* a-Al<sub>2</sub>O<sub>3</sub> (7.2 OH/nm²), (ethylcyclopentadienyl)(pyrrolyl)ruthenium adsorbed, lateral cell area 1.11 nm², under 10 Pa of gas: transition-state theory on optB88-vdW//r²SCAN+rVV10 (remark: not checked against measurements; one patch of a glass that a learned potential made; the slab has a lower form) log10(θ) at adsorption-desorption equilibrium for the intact molecule, 250 °C, reactions ignored 0.0
* α-quartz SiO2 in P3221, Pb on Si's site, charge +1, spin 1/2, about C1 symmetry, nucleus: Si with 4 O at 1.58 to 1.70 Å, 1.7 Å from the atom with the most spin: r²SCAN on HSE06 geometries (remark: HSE06, which gave the structure, may spread the hole too far) spin density integrated over the atom's Voronoi cell -0.017 electrons
* Si(100)-(2×1), with one OH and one H on each dimer, and every OH on the same side of the row, band of the Si-O stretch of O bonded to Hf and Si (mixed with the Hf-O stretch of O bonded to Hf and Si; one mode per cell) at the reacting site after the step O-H* + HfCl4 → O-HfCl3* + HCl, 1.2 nm² cell: PBEsol (remark: not checked against measurements; the product may have lower forms; rough, from few k-points) IR intensity per cell summed over both in-plane directions 450 km/mol
* neutral W atom interacting with a neutral Tl atom in vacuum, lowest-energy state found, with respect to the isolated atoms: scalar-relativistic Hartree-Fock (remark: not checked against measurements) pair potential V(r) at r = 0.45 Å 7887.6 eV, pair potential V(r) at r = 0.5 Å 5497.9 eV, pair potential V(r) at r = 0.6 Å 2824.5 eV, pair potential V(r) at r = 0.7 Å 1570.8 eV, pair potential V(r) at r = 0.8 Å 914.1 eV, pair potential V(r) at r = 0.9 Å 551.4 eV
* hcp Ru(11-22) with a flat, clean surface, primitive surface cell: LAK + Boltzmann transport (remark: the same calculation in r2SCAN missed its lab check) complement of the specularity parameter, 1 - p (0 for specular scattering) 0.765, Δρ·d per surface, thick-film limit, averaged over current directions 7.46 μΩ cm nm, (ρ<sub>film</sub> − ρ<sub>0</sub>)·t/2 for a thick film with two identical surfaces, j ∥ [1-100] 8.12 μΩ cm nm, (ρ<sub>film</sub> − ρ<sub>0</sub>)·t/2 for a thick film with two identical surfaces, j ∥ [11-2-3] 6.80 μΩ cm nm, diffuse scattering fraction 1 - p before relaxation (0 for specular scattering) 0.760, (ρ<sub>film</sub> − ρ<sub>0</sub>)·t/2 for a thick film with two identical, totally diffuse surfaces 9.76 μΩ cm nm
* bare (-111) surface of monoclinic HfO<sub>2</sub>, C atom (bonded to H, 2 C and Ru, and to Hf of the surface) of intact adsorbed Ru(EtCp)2, 0.76 nm⁻² coverage: PBEsol ΔSCF on r²SCAN+rVV10 geometries (remark: not checked against measurements) core-level C 1s binding-energy shift (relative to C bonded to H, 2 C and Ru in gaseous Ru(EtCp)2, 1.43, 1.43 and 2.18 Å from its heavy neighbours) -0.08 eV
* clean Ge(111)-2×2 with adatoms, reaction AsH3(g) → AsH2* + H* (dissociative adsorption; AsH2 goes to the Ge adatom and H to the Ge rest atom) at an adatom and the nearest rest atom (bare Ge and bare Ge), 1.66 nm² cell: RPBE//r²SCAN+rVV10 (remark: r2SCAN+rVV10 missed its lab check on barriers) surface reaction barrier from the adsorbed reactant, E<sub>act</sub> 0.42 eV, ΔE‡ measured from the infinitely separated reactants 0.55 eV, activation energy of the reverse reaction 1.17 eV, overall barrier height, largest energy difference between any state and a later, higher one 0.55 eV
* zinc-blende SiGe in F-43m, Pt on Si's site, an ordered alloy, in its lowest form at each charge: r²SCAN (remark: the same atoms are lower as another defect; the spin is unsure; not checked against measurements) E(0/-) - E<sub>VBM</sub> 0.61 eV, shift per unit pressure of the (0/-1) defect level measured from the valence band edge, E<sub>T</sub> − E<sub>V</sub> 3 meV/GPa, d(E<sub>C</sub> − E<sub>T</sub>)/dp, 0/-1 level -21 meV/GPa
* gaseous GePhCl3, name: trichloro(phenyl)germane: binary-encounter-Bethe (BEB) theory on Hartree-Fock orbitals with an ωB97M-V threshold (remark: not checked against measurements) total electron-impact ionization cross section at 10 eV 0.0476 Å², total electron-impact ionization cross section at 12 eV 0.656 Å², total electron-impact ionization cross section at 15 eV 2.78 Å², total electron-impact ionization cross section at 20 eV 7.99 Å², total electron-impact ionization cross section at 30 eV 15.6 Å², total electron-impact ionization cross section at 50 eV 21.9 Å²
* gaseous W(OH)2, name: dihydroxotungsten: binary-encounter-Bethe (BEB) theory on Hartree-Fock orbitals with an ωB97M-V threshold (remark: not checked against measurements; Hartree-Fock's electronic state may differ from DFT's; a ground state's spin is unsure) peak value of the total electron ionisation cross-section Q<sub>ion</sub> 8.87 Å², position of the maximum in the electron ionisation cross-section 76 eV
* substitutional F on the O site in amorphous In-Ga-O (In:Ga = 1:1), charge -1, as a fluoride ion, with two electrons trapped near it, with F bonded to In at 2.35 Å, In at 2.35 Å, In at 2.55 Å: r²SCAN (remark: a learned potential made the glass; in a larger cell the conduction band may take its electrons; the ion has left its site, so it's more like an interstitial near a neutral vacancy) highest harmonic frequency from a partial Hessian of the defect atoms only 256 cm-1, Bader charge on that F atom -0.82 e
* gaseous RuF(CO)⁻, triplet, anion of: carbonylfluororuthenium: PBE0-D3(BJ)//ωB97X-D3(BJ) (remark: the singlet is spin-contaminated, so the true gap is probably about twice this) E<sub>el</sub>(S = 0) − E<sub>el</sub>(S = 1) 0.36 eV